First-principles data

When the (100) surface of TiIrAu (space group C2/m) (17.4 Å film) is calculated with DFT-r2SCAN, the electronic density of states near the Fermi level (within about 0.2 eV) is 0.728 states/eV per atom.